Computed values

1. Cu2HgSnS4 in Pmn21: PBE+D3 (remark: doubtful: it includes the strain energy of another functional's geometry) E − E(I4̄2m) 6.23 meV/atom